Simulation summary

InGaZnO₄ (amorphous, quench rate = 270 K/ps), O atom (bonded to 2 In and 1 Zn; 3.80 Å from the defect) at an O vacancy holding one H (charge +1; as H on metal; the missing O was bonded to 1 Ga and 3 Zn; nearest metals Ga at 1.8 Å, Zn at 2.1 Å, Zn at 2.3 Å, Zn at 2.8 Å and Zn at 2.9 Å) by HSE06 on r2SCAN geometries (remark: such values missed their lab check; a learned potential made the glass) → ¹⁷O quadrupolar coupling constant C_Q 5.59 MHz